* m-zirconium oxide, point defect Te$_\text{O}$, O site, CN = 3 (Zr), d$_{avg}$ = 2.09 Å, M = 1 μB (q = +1), 0 μB (q = 0): DD-r2SCAN (remark: it has rearranged away from the named sites; one charge is never the lowest (negative U); such values missed their lab check) PL band width W(0 K) for electron capture by the +1 state 0.51 eV
* gallium(III) nitride (GaN), point defect Pt$_\text{Ga}$, μ$_{tot}$(q = -1) = 2 μB, μ$_{tot}$(q = -2) = 1 μB: DD-r2SCAN (remark: such values missed their lab check) PL FWHM (0 K, hole capture, initial charge -2) 0.34 eV
* monoclinic HfO₂ (P2₁/c), substitutional Tc impurity at the Hf site, net spin moment: 1 μB for charge -4, 0 μB for charge -5: r2SCAN (remark: one charge is never the lowest (negative U); an unsure charge correction; the host also self-traps holes; such values missed their lab check) PL FWHM (0 K, hole capture, initial charge -5) 0.46 eV
* A-lanthanum(III) oxide, point defect V$_\text{O}$, O site in a shell of 6 La, mean radius 2.73 Å, charge states +2 and +1 with net moments of 0 μB and 1 μB respectively, the +2 state being metastable: r2SCAN (remark: the host also self-traps holes; such values missed their lab check) PL FWHM (0 K, hole capture, initial charge +1) 0.39 eV
* diamond cubic Si (Fd-3m), vacancy of Si next to interstitial Cl, net spin 1 μB at charge +2 and 0 μB at charge +1: HSE06 (remark: may be a broken-symmetry spin state; such values missed their lab check) PL band width W(0 K) for electron capture by the +2 state 0.07 eV
* diamond (carbon), point defect H$_\text{i}$, μ$_{tot}$(q = 0) = 1 μB, μ$_{tot}$(q = -1) = 0 μB: HSE06 (remark: such values missed their lab check) PL band width W(0 K) for electron capture by the 0 state 0.29 eV, PL FWHM (0 K, hole capture, initial charge -1) 0.26 eV
* 4H-carborundum (#186), point defect Fe$_\text{i}$, μ$_{tot}$(q = -1) = 1 μB, μ$_{tot}$(q = -2) = 0 μB: DD-r2SCAN (remark: such values missed their lab check) PL FWHM (0 K, hole capture, initial charge -2) 0.39 eV
* α-quartz silicon dioxide, point defect N$_\text{i}$, μ$_{tot}$(q = +1) = 0 μB, μ$_{tot}$(q = 0) = 1 μB: r2SCAN (remark: such values missed their lab check) PL band width W(0 K) for electron capture by the +1 state 0.76 eV